{"compound": "bare W(100) surface", "system": "one impact of a neutral 15 eV He atom, incident along the normal, on a line that passes 0.19 Å from W 1.5 Å below the top and 0.21 Å from W 4.7 Å below the top, slab at 0 K, depths below the host's highest atom, negative above it", "method": "r²SCAN molecular dynamics", "remark": "one trajectory, not a mean", "E_k(slab) after 0.5 fs [eV]": 0.00, "E_k(slab) after 2.9 fs [eV]": 0.00, "E_k(slab) after 5.4 fs [eV]": 0.00, "E_k(slab) after 7.9 fs [eV]": 0.00, "E_k(slab) after 10.6 fs [eV]": 0.01, "E_k(slab) after 14.2 fs [eV]": 0.22}